crystal  space group  system  theory  remark  result
gas-phase ion-pair dissociation e⁻ + WH2Cl → WHCl⁺ + H⁻ + e⁻  -  -  ωB97M-V//ωB97X-D3(BJ)  not checked against measurements  thermochemical threshold at 0 K 10.39 eV
post-reactive complex for Al(C2H5)3 + AlH3 → AlH(C2H5)2 + AlH2(C2H5) (ligand exchange, gas phase)  -  multiplicity = 1  PW6B95-D3(BJ)//ωB97X-D3(BJ)  not checked against measurements  H − H(separated reactants) at 298 K -151.4 kJ mol⁻¹
bare TiN(111), ending in Ti  -  surface Ti atom (bonded to 3 N; level with the surface's top heavy atom; one of 12 alike)  r²SCAN ΔSCF on r²SCAN+rVV10 geometries  its lab check passed, but had no case like this; its calibration, in a metal, may not carry over  titanium 2p3/2 electron binding energy below the Fermi level after calibration against a single experimental peak 453.93 eV
F⁻ attack on a GeCl(OH)2-OGeH3 cluster representing GeO2 with Ge–O bond rupture in aqueous medium  -  3 additional explicit H₂O, etchant at 1 mol L⁻¹, associative reaction path  ωB97M-V/SMD//B3LYP-D4  this method missed its lab check; the change with temperature is unreliable  overall free-energy barrier ΔG‡ (80 °C, largest climb from the reactants or any earlier minimum) 65.9 kJ mol⁻¹; log10 of the reaction rate per bond in 1/s from the Eyring equation at 80 °C with 1 M etchant 3.1
Σ19 (331)[1-10] symmetric tilt grain boundary in CsCl-type RhAl  -  -  PBEsol + Landauer transport  the same calculation in r2SCAN missed its lab check on pure metals' clean boundaries  area-normalized resistance 3.61 fΩ m²; 1 − T̄ (T̄ = mean electron transmission probability) 60.7 %; Landauer conductance divided by cross-sectional area 0.1682 ×10¹⁵ S/m²
gaseous tetrakis(dimethylamino)silane (Si(NMe2)4)  -  C atom (bonded to 3 H and N; one of 8 alike), free gas-phase molecule  r²SCAN on r²SCAN+rVV10 geometries  -  net Bader charge of the carbon atom in the ground state 0.37 e; Bader charge of C with the core hole (hole charge included) -0.74 e
the reaction AlH3Cl* + RuCl3* → RuHCl3* + AlH2Cl* on Al-terminated RuAl(100)  -  -  harmonic transition-state theory on RPBE//rev-vdW-DF2  a bond is so stretched that an adsorbate may be little more than its pieces; the barrier may be far too high, as the path may not begin at the reactant's lowest pose; no saddle was found on the path  base-10 logarithm of the per-site forward rate constant in s⁻¹ at 200 °C and unit coverages 3.9; base-10 logarithm of the per-site forward rate constant in s⁻¹ at 300 °C and unit coverages 5.8; base-10 logarithm of the per-site forward rate constant in s⁻¹ at 400 °C and unit coverages 7.1
amorphous SiO2 film surface with an areal OH density of 4.1/nm²  -  reaction [C5H15N2Si]* + Ru(tmm)(CO)3 → [C5H15N2Si]Ru(tmm)(CO)2* + CO (Ru(tmm)(CO)3 = tricarbonyl(trimethylenemethane)ruthenium) at a full inhibitor layer of tris(dimethylamino)(methyl)silane (bound by SiMe(NMe2)3 + H* → SiC5H15N2* + C2H7N; 1.4 per nm²), less one molecule per cell,, cell footprint 1.45 nm²  rev-vdW-DF2//r²SCAN+rVV10  not checked against measurements; one patch of a glass that a learned potential made; the slab has a lower form  ΔE_r for forming the adsorbed products from the non-interacting reactants 0.90 eV; ΔE_r for non-interacting reactants going to non-interacting products 1.14 eV
pristine am-InGaZnO4 surface  -  C atom (in C6H15InN; bonded to 3 H and In) of reacted (3-dimethylaminopropyl)dimethylindium (split into C6H15InN (on O) and CH3 (on In)), at a coverage of 0.86/nm²  HSE06 ΔSCF on r²SCAN+rVV10 geometries  not checked against measurements; one small patch, and a learned potential made the glass; other products may be lower  core-level C 1s binding-energy shift (relative to C bonded to 3 H and In in gaseous InMe2(dmp)) 0.93 eV
reaction SiH* → H* + Si* on Sc/Si-terminated ScSi(010) (axes c < a < b)  -  -  rev-vdW-DF2  the program warned about an electronic state  Si–H distance in the transition state, breaking bond 2.40 Å; magnitude of the imaginary frequency at the transition state in the rigid-slab approximation 386 cm⁻¹; Q_ads^TS (Bader, net) -1.29 e; ΔE_ZPE‡ for the forward reaction -0.04 eV
CH3O on Ni-terminated delta-Ni2Si(100), cell setting b < a < c  -  1.05 nm² of surface per periodic cell  optB88-vdW//rev-vdW-DF2  not checked against measurements  average formation energy per adsorbate at a coverage of 1.0 nm⁻², relative to gas-phase CH4, H2O and H2 0.23 eV; average formation energy per adsorbate at a coverage of 2.9 nm⁻², relative to gas-phase CH4, H2O and H2 0.24 eV; average formation energy per adsorbate at a coverage of 3.8 nm⁻², relative to gas-phase CH4, H2O and H2 0.27 eV; average formation energy per adsorbate at a coverage of 5.7 nm⁻², relative to gas-phase CH4, H2O and H2 0.38 eV; average formation energy per adsorbate at a coverage of 7.6 nm⁻², relative to gas-phase CH4, H2O and H2 0.43 eV; average formation energy per adsorbate at a coverage of 10.5 nm⁻², relative to gas-phase CH4, H2O and H2 0.83 eV
amorphous oxide with a metal composition of In:Ga:Zn = 3:2:1  -  hydroxyl's O at interstitial H (charge +1)  LAK ΔSCF on r²SCAN geometries  a learned potential made the glass; some sites include a lasting rearrangement of the glass  site-to-site variation (1σ) in the O 1s core-level shift across 8 sites 0.29 eV
the gas-phase dissociation SnMe(CF3) → SnMe + CF3  -  -  B2GP-PLYP-D3(BJ)//ωB97X-D3(BJ)  not checked against measurements  D_0 2.43 eV
amorphous Si3N4 with surface densities of 4.3 NH2 and 4.3 NH per nm²  -  reaction [C7H5O2]* + Ru(EtCp)2 → EtCp* + [C7H5O2]Ru(EtCp) (Ru(EtCp)2 = bis(ethylcyclopentadienyl)ruthenium) at a full inhibitor layer of benzoic acid (bound by PhCOOH + NH2* → C7H5O2* + NH3; 4.3 per nm²), less one molecule per cell,, in-plane cell area 1.16 nm², pressure of the gas 10 Pa  transition-state theory on HSE06-D3(BJ)//r²SCAN+rVV10  not checked against measurements; from a constrained structure, not a true saddle; its edge-sharing tetrahedra may be unusually reactive; one patch of a glass that a learned potential made; the slab has a lower form; with estimated vibrations  log10(k/s⁻¹) from the adsorbed state at 250 °C -56.5
a-SiO2-coated a-InGaZnO4  -  O atom (bonded to 1 H at 0.98 Å, 1 Ga at 1.86 Å and 1 In at 2.10 Å; bonded to the added H; 1.3 Å into the amorphous InGaZnO4 from the interface) at an O vacancy with added 2 H (charge +4; 0.8 Å into the amorphous SiO2 from the interface) in a stack  PBEsol ΔSCF on HSE06 geometries  atoms' shifts narrowly missed their lab check; one small model of the interface; includes a wider rearrangement of the stack; the passivant doesn't stay bonded at the defect  ΔE_B(O 1s) referenced to the average line position inside the a-InGaZnO4 layer without the defect 2.22 eV; initial-state contribution to the O 1s core-level shift relative to the mean line position inside defect-free amorphous InGaZnO4 1.34 eV; core-hole screening part of the oxygen 1s XPS peak shift from the mean position inside the defect-free amorphous InGaZnO4 layer 0.88 eV
1.56 at.% C-substituted Ge (Fd-3m, impurity density 6.8×10²⁰ cm⁻³)  -  periodically repeated neutral dopants, lattice constants fixed at the undoped r2SCAN values, no SOC, L-point conduction band edge  TASK on r²SCAN geometries  not checked against measurements  folding-corrected conduction band slope dE/dk relative to the undoped band's, at the energy one electron per dopant would fill up to 0.87; unfolded CB spectral weight at E_F assuming 1 e⁻ per dopant 77 %; contribution of carbon orbitals to the conduction band at the hypothetical Fermi surface for one electron per dopant 5.3 %; replaced-atom character of the undoped conduction band at the energy corresponding to a filling of one electron per dopant 1.6 %
amorphous oxide with a metal composition of In:Ga:Zn = 2:1:2  -  Zn atom (neighbours O at 1.93, 1.95 and 1.98 Å; H at 1.64 Å; nearest metal In at 2.82 Å; 1.64 Å from the defect) at interstitial H (charge -1; as H on metal; nearest metals Zn at 1.6 Å, In at 2.0 Å, Zn at 2.8 Å, Zn at 3.5 Å and Zn at 3.6 Å)  LAK on r²SCAN geometries  such values missed their lab check; a learned potential made the glass; usually not the lowest form at this charge  ⁶⁷Zn NQCC (C_Q) -18.5 MHz; EFG asymmetry parameter η 0.82
elementary step HCl(ads) + O(ads) → OH(ads) + Cl(ads) on Rh(111)  -  -  harmonic transition-state theory on r²SCAN+rVV10//rev-vdW-DF2  the same calculation in rev-vdW-DF2 missed its lab check on barriers; no saddle, as the path falls straight to the products; the slab's lower magnetic state isn't used  base-10 logarithm of the per-site forward rate constant in s⁻¹ at 200 °C and unit coverages 11.9; base-10 logarithm of the per-site forward rate constant in s⁻¹ at 300 °C and unit coverages 11.8; base-10 logarithm of the per-site forward rate constant in s⁻¹ at 400 °C and unit coverages 11.7; common logarithm of the rate constant of the back reaction in s⁻¹ per site, at 300 °C and unit coverages 1.4
the first intermediate in the aqueous cleavage of the Zr-N bond of Zr(OH)3-NH2 (a cluster model of the oxidised surface of a nitride of Zr) by H3PO4  -  3 further explicit waters, etchant at 1 mol/L, a path on which the metal first binds the new group; at this point: with the bond whole and a new group other than water on the metal  ωB97M-V/SMD//B3LYP-D4  -  Zr(central)–N(leaving) Wiberg index 0.33; IAO net charge q(Zr) of the central atom 1.71 e; IAO atomic charge on the departing N atom -0.80 e
substitutional H on an O site in amorphous indium gallium oxide (In/Ga = 1/1)  -  two H–In bonds (1.83 Å, 2.01 Å), first O neighbour of H at 2.33 Å, defect in the -1 charge state  DFT (r2SCAN)  a learned potential made the glass; this method's wavenumbers just missed their lab check  wavenumber of the stiffest harmonic H mode 1464 cm⁻¹; q_Bader(H) -0.46 e
Al5W  P6322  0.2 at.% excess Al  PBEsol + dilute-defect thermodynamics  the same calculation in r2SCAN missed its lab check on diffusion in compounds  effective E_a of diffusion by the Al vacancy mechanism at 300 °C, basal plane, sum of formation and migration energies 2.24 eV; total effective activation energy Q for diffusion perpendicular to the c axis by the Al antisite/vacancy defect pair at 300 °C, sum of formation and migration terms 4.95 eV; basal-plane apparent activation energy for diffusion by the Al interstitial mechanism at 300 °C, formation plus migration 4.47 eV
(01-12) GaF3 at the fivefold site  -  reaction Ga(py)2* + 3 F* → Ga vacancy + GaF3(py)2(g) (py = pyridine) at a top Ga atom (originally bonded to 5 F), simulation cell with a 2.01 nm² cross-section parallel to the surface  HSE06-D3(BJ)//r²SCAN+rVV10  not checked against measurements; a state may be metastable  desorption energy (E_des) of the etch product 3.56 eV
a rearranged form of fluorinated monoclinic ZrO2(-111), with F, after replacing 0.8 O per nm² by 2 F each  -  1.33 nm² cell  rev-vdW-DF2//r²SCAN+rVV10  a rebuilt layer, which a real surface needn't reach  vacuum potential energy step change from the unmodified surface, relative to the deep-slab potential 0.08 eV
gaseous RuMe⁻  -  triplet, anion of: methylruthenium  PBE0-D3(BJ)//ωB97X-D3(BJ)  the singlet is spin-contaminated, so the true gap is probably about twice this  relative electronic energy of the singlet (triplet = 0) 0.54 eV
gas-phase dissociative electron attachment e⁻ + MoCpMe → MoMe + Cp⁻  -  -  r²SCAN-D4//ωB97X-D3(BJ)  not checked against measurements  thermochemical threshold at 0 K 1.29 eV
post-reactive complex for AlH(CH3)2 + Al(C2H5)3 → AlH(C2H5)(CH3) + Al(C2H5)2(CH3) (ligand exchange, gas phase)  -  multiplicity = 1  PW6B95-D3(BJ)//ωB97X-D3(BJ)  not checked against measurements  H − H(separated reactants) at 298 K -124.6 kJ mol⁻¹
c-silicon  -  nearest-neighbor C_i–Al_Si pair, charge 0, C2v symmetry, atom: the defect's C, with 2 Si and 1 Al as neighbours  DFT (r2SCAN)  -  on-site force constant along the stiffest axis (all other atoms fixed) 33.5 eV/Å²; second-largest eigenvalue of the single-atom Hessian (all other atoms frozen) 19.1 eV/Å²; on-site IFC (softest axis, other atoms fixed) 3.16 eV/Å²
the gas-phase dissociative ionization e⁻ + IrOI2 → IrI2 + O⁺ + 2 e⁻  -  -  ωB97M-V//ωB97X-D3(BJ)  not checked against measurements  thermochemical threshold at 0 K 17.91 eV
lanthanum and niobium co-doped tetragonal-phase Hf0.5Zr0.5O2 (P42/nmc), at 12.5% and 12.5% of cation sites, respectively  -  zero external stress, random alloy modelled by one Hf12Zr12La4Nb4O64 SQS  DFT (r2SCAN)  not checked against measurements; the tetragonal cell is distorted, and is tetragonal only on average  direction-averaged optical permittivity 4.96
the reaction Ru(dmbd)* + O* → Ru* + CH3C(CH2)C(CH3)CH2O* on Ru(10-15)  -  dmbd: 2,3-dimethylbutadiene  harmonic transition-state theory on RPBE//rev-vdW-DF2  the saddle is only one stage's, and another may be higher; DFT didn't follow the whole path  base-10 logarithm of the per-site forward rate constant in s⁻¹ at 200 °C and unit coverages -12.3; base-10 logarithm of the per-site forward rate constant in s⁻¹ at 300 °C and unit coverages -7.8; base-10 logarithm of the per-site forward rate constant in s⁻¹ at 400 °C and unit coverages -4.7; common logarithm of the rate constant of the back reaction in s⁻¹ per site, at 300 °C and unit coverages 0.9
lone titanium adatom on suspended monolayer 1H-MoS2 with one oxygen dopant replacing an S atom of the upper face  -  -  HSE06+rVV10 on r²SCAN+rVV10 geometries  the same calculation in r2SCAN+rVV10 missed its lab check  transition-state energy relative to the isolated atom, for passage through the sheet -1.05 eV; energy relative to an adatom on the pristine sheet at the transition state for passing through 1.17 eV
H-for-O substitution in a monoclinic HfO2(001) stack with TaC(001) electrodes on both sides  -  1.9 Å from the outermost atomic plane of the electrode at interface 1, coordinated by 2 Hf and 1 Ta, 7.5×10¹³ cm⁻²  hybrid DFT (HSE06)  one site in one model; includes another atom's leaving its site; includes a wider rearrangement of the stack; not checked against measurements  E_f at the electrode's E_F (H2 and O2 molecule references) 3.98 eV